Calculated properties

- the gas-phase protolysis Sn(N(CH3)2)4 + CH3OH → Sn(N(CH3)2)3(CH3O) + HN(CH3)2: PW6B95-D3(BJ)//ωB97X-D3(BJ) enthalpy of reaction at 298 K -26.1 kJ/mol
- (001) rs-MgO/rs-ZnO SL, cation planes per layer: 2 and 2 alternating, stress: 0, space group: P4/nmm, axes: pseudocubic, a ≤ b: PBEsol on r2SCAN+rVV10 geometries (remark: this method missed its lab check) high-frequency dielectric constant along a 4.21, ε∞ along b 4.21, high-frequency relative permittivity parallel to the c axis 4.01
- the gas-phase protolysis NbCl5 + CH3SH → Nb(CH3S)Cl4 + HCl: CCSD(T)//ωB97X-D3(BJ) (remark: the same calculation in ωB97M-V missed its lab check on activation energies; its basis overbinds saddles with such heavy atoms, so the barrier is probably too low) enthalpy of activation at 298 K (singlet pathway, from separated reactants) 13.0 kJ/mol
- ScH2Cl + H2 → ScH3 + HCl (gas-phase protonolysis): ωB97X-D3(BJ) new Sc–H bond length in the first product 1.82 angstrom, Mayer bond index for the Sc-H bond formed in the first product 0.96, Sc Hirshfeld charge (first product) 0.73 e, H-Cl distance (new bond, second product) 1.28 angstrom, Mayer bond index for the H-Cl bond formed in the second product 0.99
- 4H-SiC, Mo on the Si site (Mo_Si), polytype: 4H, site: Si (k), charge: -1, electron spin: 3/2, symmetry: ~Cs: r2SCAN on HSE06 geometries sum of C atomic spin populations 0.52 electrons, sum of Mo atomic spin populations 1.86 electrons, sum of Si atomic spin populations 0.63 electrons
- α-quartz SiO2, vacancy-C pair (v_O–C_Si), total spin moment of 1 μB in the +1 charge state and 0 μB in the 0 charge state, with a metastable structure in the 0 charge state: DD-r2SCAN (remark: one charge is never the lowest (negative U)) (1+/0) donor level above the valence band 5.23 eV, (1+/0) donor level below the conduction band 5.35 eV
- ZnO, P on the O site (P_O), spin magnetic moments of 1 and 0 μB in charge states +2 and +1, respectively: HISS (remark: one charge is never the lowest (negative U)) configuration-coordinate difference ΔQ between the q = +2 and q = +1 equilibrium geometries 5.53 amu^½ Å, maximum displacement of any atom between the q = +2 and q = +1 geometries 0.39 angstrom
- HfAl3 (space group I4/mmm), unsupported nanowire of diameter 0.77 nm with its axis along [001], made, Al3Ti-type (D022), 24 atoms per axial period, composition Al18Hf6, 300 K, transport along the wire: PBEsol + non-self-consistent spin-orbit coupling on rescaled r2SCAN geometries (remark: not checked against measurements; partly reconstructed from the ideal cut; functionals differ widely on its moments; its moments gain little, and may vanish with more k-points; very sensitive to the Fermi level) ballistic quantum conductance at ΔEF = -0.2 eV 1.84 G₀, ballistic quantum conductance at ΔEF = -0.1 eV 2.01 G₀, ballistic quantum conductance at ΔEF = +0.1 eV 1.18 G₀, ballistic quantum conductance at ΔEF = +0.2 eV 1.26 G₀
- reaction SiH2Cl2* → SiH2Cl* + Cl* on Si-terminated MnP-type RhSi(011) (axes b < a < c) precovered with 8.8 Cl per nm², simulation cell of 1.58 nm² in the surface plane: harmonic transition-state theory on r2SCAN+rVV10//rev-vdW-DF2 (remark: the same calculation in rev-vdW-DF2 missed its lab check on clean surfaces' barriers) log10 kf(200 °C) in s⁻¹ -7.9, log10 kf(300 °C) in s⁻¹ -4.5, log10 kf(400 °C) in s⁻¹ -2.1, log10 of the reactive sticking probability at 300 °C, assuming no blocking by the layer -17.7
- IrF6 adsorbed on O-precovered Ir(111) with 7.8 O atoms per nm², simulation cell of 1.03 nm² in the surface plane: rev-vdW-DF2 q_Bader(ads) -0.99 e, adsorption-induced work function change 1.34 eV, upper end of the adsorbate's harmonic vibrational spectrum 653 cm^-1
- Sb_i in amorphous Ti38B25N37, largest interstitial voids as initial sites, relaxed, arithmetic mean over sites: RPBE on r2SCAN geometries (remark: not checked against measurements; a learned potential made the glass) E_sol (ref. bulk Sb) 2.26 eV
- the gas-phase protolysis Ti(CH3CH(CH3)O)4 + HI → Ti(CH3CH(CH3)O)3I + CH3CH(CH3)OH: ωB97X-D3(BJ) r(Ti–O) of the reacting bond in the first reactant 1.80 angstrom, Mayer bond order (MBO) of the reactive Ti–O bond in the first reactant 0.97, Ti partial charge in the first reactant (Hirshfeld scheme) 0.60 e, length of the hydrogen–iodine bond that reacts in the second reactant 1.61 angstrom, MBO(H–I) for the reacting bond in the second reactant 0.99